β-ZrF4(100) slab with one ZrF4 unit added, reaction Zr* + 4 F* + 2 CH3COOH(g) → ZrF2(CH3COO)2(g) + 2 HF(g) at the added Zr atom (originally bonded to 6 F), 1.54 nm² supercell by RPBE//r²SCAN+rVV10 (remark: r2SCAN+rVV10 missed its lab check on which materials etch) => overall reaction energy per removed atom 0.48 eV